DFT results

* β-Si3N4(0001) surface with 6.0 NH2/nm² and 6.0 NH/nm², reaction N-H* + NiCp2 → N-Ni(C5H5)* + CpH (first ligand exchange), surface supercell of 1.50 nm²: r²SCAN+rVV10 (remark: this method missed its lab check on barriers; a second program differs on some of this step's energies) activation energy from the adsorbed state 1.78 eV, apparent barrier referenced to separated reactants 1.27 eV, Ea,rev (from adsorbed products) 0.64 eV, effective energy barrier including the desorption step (largest climb from any state to any later state) 1.78 eV
* Si-rich a-SiN:H with 13 at.% H (Si52N56H16 model), reaction Si-Si + NH3 → Si-NH2 + H-Si of one molecule with one Si-Si bond, arithmetic mean across 3 typical bonds: PBE0-D3(BJ) on r²SCAN+rVV10 geometries (remark: barely checked against measurements; the glass is a bond-switching model; probably about 0.2 eV too low, to judge by coupled cluster on molecules; many such bonds gave no path; at some sites a higher saddle may lie on the way; at some sites it includes the molecule's move from another atom, where it may react more easily) transition-state energy above the molecule's lowest state beside the bond 1.99 eV
* fluorinated (111)-oriented slab of bixbyite In2O3 with 10.1 × 10¹⁴ fluorine atoms per cm², etch step HF(g) → F (on 1 In) + H (on 1 O) (HF splitting its H-F bond, starting over In and O), cell area 1.78 nm²: RPBE//r²SCAN+rVV10 (remark: not checked against measurements; a higher saddle may lie on the way; the surface has many forms, and lower ones may exist) activation energy from the adsorbed state 0.67 eV, energy of the TS referenced to the separated reactants 0.09 eV, activation barrier in the reverse direction 0.04 eV
* α-cristobalite SiO2(101) with single silanols (one OH per surface Si) at 4.9 per nm², reaction O-Ni(acac)* + H2S → O-Ni(SH)* + Hacac (co-reactant's ligand exchange; following O-H* + Ni(acac)2 → O-Ni(acac)* + Hacac; the grafted Ni is bonded to one O and one OH of the surface), surface supercell of 1.63 nm²: r²SCAN+rVV10 (remark: this method missed its lab check on barriers) activation energy from the adsorbed state 0.43 eV, apparent barrier referenced to separated reactants -0.15 eV, Ea,rev (from adsorbed products) 0.10 eV, effective energy barrier including the desorption step (largest climb from any state to any later state) 1.42 eV
* Si(111) with a single hydrogen atom chemisorbed on each first-layer silicon atom, etch step (*Si)GeH2Cl + H(g) → *Si• + GeH3Cl(g) (H• breaking the last Ge-Si back bond, from the Ge side), in-plane cell area of 1.15 nm²: r²SCAN+rVV10 (remark: this method missed its lab check on barriers; for an etchant aimed at that atom, though a free one may go elsewhere; no saddle was found; semilocal DFT tends to lower or remove radicals' barriers) activation energy Ea referenced to the path's starting point 0.00 eV, overall Ea (max. rise from any state to a later one, incl. desorption) 0.24 eV
* F-terminated Ge(100)-(2×1) (one F per dimer atom), etch step (*Ge)GeF3 + H2O(g) → *GeH + GeF3(OH)(g) (H2O breaking the last Ge-Ge back bond; once the site has reacted with 2 F2), in-plane cell area of 1.28 nm²: rev-vdW-DF2//r²SCAN+rVV10 (remark: r2SCAN+rVV10 missed its lab check on barriers; a barrierless path may exist; a higher saddle may lie on the way; other bonds change too; the saddle covers only a later part of the step) activation energy from the adsorbed state 1.46 eV, ΔE‡ measured from the separated reactants 0.58 eV
* (100) HfF4 with one additional HfF4 unit, ligand transfer F* + Hacac → acac* + HF, which hands acac to the added Hf atom (originally bonded to 6 F), cell area 1.52 nm²: HSE06-D3(BJ)//r²SCAN+rVV10 (remark: r2SCAN+rVV10 missed its lab check on barriers; a higher saddle may lie on the way; a lower path may exist) activation energy from the adsorbed state 1.68 eV, energy of the TS referenced to the separated reactants -0.20 eV, ETS − E_intermediate for the reverse step 1.36 eV
* bare GaAs(111)A(2×2) slab, reaction H2S(g) → SH* + H* (dissociative adsorption; SH goes to the Ga atom and H to the As atom) at two bonded surface atoms (bare Ga and bare As), surface supercell of 1.66 nm²: rev-vdW-DF2//r²SCAN+rVV10 (remark: r2SCAN+rVV10 missed its lab check on barriers) activation energy from the adsorbed state 0.66 eV, apparent barrier referenced to separated reactants 0.30 eV, ΔE‡_rev 0.75 eV
* vitreous La2Si2O7, reaction Si-O + HBr → Si-Br + H-O of one molecule with one Si-O bond, at the bond with the lowest TS energy found: PBE0-D3(BJ) on r²SCAN+rVV10 geometries (remark: barely checked against measurements; a learned potential made the glass; probably about 0.2 eV too low, to judge by coupled cluster on molecules; the search is unsure in glasses with a metal; the molecule may have easier ways to react; counts from a state in which the molecule or bond has already parted; the molecule is no longer intact at the start) transition-state energy above the molecule's lowest state beside the bond 0.41 eV
* ZnF2 surface with (110) orientation, ligand transfer F* + BBr3 → Br* + BFBr2, which hands Br to a top Zn atom (originally bonded to 5 F), cell area 1.65 nm²: r²SCAN+rVV10 (remark: this method missed its lab check on barriers; a higher saddle may lie on the way; a lower path may exist) activation energy from the adsorbed state 0.39 eV, energy of the TS referenced to the separated reactants -1.19 eV, reverse activation barrier relative to the adsorbed products 0.09 eV
* wurtzite ZnO(10-10) surface, hydroxylated to 3.0 terminal OH nm⁻² and 3.0 bridging OH nm⁻², with 3.0 H2O nm⁻², reaction O-H* + BCl3 → O-BCl2* + HCl (first ligand exchange), surface supercell of 1.34 nm²: RPBE//r²SCAN+rVV10 (remark: r2SCAN+rVV10 missed its lab check on barriers; other bonds change too; the saddle covers only part of the step) activation energy from the adsorbed state 0.45 eV, apparent barrier referenced to separated reactants -0.15 eV
* otherwise clean adatom-terminated Ge(111)(2×2), reaction H* + H* → H2(g) (recombinative desorption) at an adatom and the nearest rest atom (Ge-H and Sn-H), surface supercell of 1.66 nm²: RPBE//r²SCAN+rVV10 (remark: r2SCAN+rVV10 missed its lab check on barriers) E_act 1.01 eV, Ea,rev (from adsorbed products) 1.27 eV